NbW2Mo8 (space group C2/m), ε_biax = -2.4% in the (010) plane by DFT (r2SCAN) → volume 15 Å³/atom